Computed values

SCAN predicts that SrPbO2 (P4mm) (remark: doubtful: it includes the strain energy of another functional's geometry) has an energy of mixing from PbO and SrO in the P4/nmm structure of -9.743 meV/atom.

HSE06 predicts that SrPb3O4 (I4mm) (remark: doubtful: it includes the strain energy of another functional's geometry) has an energy of mixing from PbO and SrO in the P4/nmm structure of 4.630 meV/atom.

HSE06 predicts that Sr3PbO4 (I4mm) (remark: doubtful: it includes the strain energy of another functional's geometry) has an energy of mixing from PbO and SrO in the P4/nmm structure of -7.581 meV/atom.